Computed values

r2SCAN meta-GGA run on amorphous indium zinc oxide with an atomic In:Zn ratio of 1:5, Zn atom (bonded to 4 O; 2.90 Å from the defect) at an O vacancy holding two H (charge +2; as one H on metal and a hydroxyl; the missing O was bonded to 4 Zn; nearest metals Zn at 1.7 Å, Zn at 2.0 Å, Zn at 2.2 Å, Zn at 2.6 Å and In at 3.1 Å) (remark: such values missed their lab check; a learned potential made the glass; includes a lasting rearrangement of the glass) finished: nuclear quadrupole coupling constant C_Q of ⁶⁷Zn = 30.9 MHz, η (EFG) = 0.61
LAK on r2SCAN geometries run on amorphous indium zinc oxide with an atomic In:Zn ratio of 1:2, Zn atom (bonded to 3 O; to 4 O without the defect; 1.70 Å from the defect) at an O vacancy (charge 0; the missing O was bonded to 3 Zn; nearest metals Zn at 1.5 Å, Zn at 1.7 Å, Zn at 1.7 Å, Zn at 2.9 Å and Zn at 3.2 Å) (remark: such values missed their lab check; a learned potential made the glass) finished: nuclear quadrupole coupling constant C_Q of ⁶⁷Zn = -21.7 MHz
r2SCAN meta-GGA run on amorphous gallium zinc oxide with an atomic Ga:Zn ratio of 1:1, Zn atom (bonded to 4 O; 2.40 Å from the defect) at interstitial H (charge -1; as a hydroxyl; nearest metals Zn at 2.3 Å, Zn at 2.4 Å, Ga at 2.6 Å, Zn at 2.9 Å and Ga at 2.9 Å) (remark: such values missed their lab check; a learned potential made the glass; metals trap two of the electrons; includes a lasting rearrangement of the glass) finished: nuclear quadrupole coupling constant C_Q of ⁶⁷Zn = -8.3 MHz, η (EFG) = 0.60
LAK on r2SCAN geometries run on amorphous gallium zinc oxide with an atomic Ga:Zn ratio of 1:5, Zn atom (bonded to 4 O at 1.93 to 2.14 Å), defect-free, melt-quenched sample 5 (remark: such values missed their lab check; a learned potential made the glass) finished: nuclear quadrupole coupling constant C_Q of ⁶⁷Zn = 22.2 MHz
HSE06 on r2SCAN geometries run on amorphous gallium zinc oxide with an atomic Ga:Zn ratio of 1:2, Zn atom (bonded to 4 O; 3.05 Å from the defect) at an O vacancy (charge 0; the missing O was bonded to 4 Zn; nearest metals Zn at 1.7 Å, Zn at 1.8 Å, Zn at 2.0 Å, Zn at 3.1 Å and Zn at 3.3 Å) (remark: such values missed their lab check; a learned potential made the glass) finished: nuclear quadrupole coupling constant C_Q of ⁶⁷Zn = 19.1 MHz
r2SCAN with semicore states run on amorphous gallium zinc oxide with an atomic Ga:Zn ratio of 2:1, Zn atom (bonded to 4 O at 1.96 to 2.05 Å), defect-free, melt-quenched sample 4 (remark: such values missed their lab check; a learned potential made the glass; the sign means little, as η is near 1) finished: nuclear quadrupole coupling constant C_Q of ⁶⁷Zn = 18.5 MHz
LAK on r2SCAN geometries run on amorphous In-Zn oxide (In:Zn = 2:1), Zn atom (bonded to 4 O at 1.93 to 2.03 Å) (the lower in coupling of 2 such), defect-free, quenched sample 4 (remark: such values missed their lab check; a learned potential made the glass) finished: nuclear quadrupole coupling constant C_Q of ⁶⁷Zn = -15.9 MHz
HSE06 on r2SCAN geometries run on amorphous In-Ga-Zn oxide (In:Ga:Zn = 2:1:3), Zn atom (neighbours O at 1.96, 1.98, 2.14 and 2.37 Å; H at 1.61 Å; nearest metal Ga at 2.65 Å; 1.61 Å from the defect) at an O vacancy holding one H (charge -1; as H on metal; the missing O was bonded to 2 In, 1 Ga and 1 Zn; nearest metals In at 1.8 Å, In at 2.2 Å, Ga at 2.4 Å, Zn at 2.8 Å and Zn at 3.4 Å) (remark: such values missed their lab check; a learned potential made the glass; it may ionize in a larger cell; metals trap two of the electrons, and in HSE06 such forms are almost never as stable as charge +1; includes a lasting rearrangement of the glass) finished: nuclear quadrupole coupling constant C_Q of ⁶⁷Zn = 34.8 MHz, η (EFG) = 0.16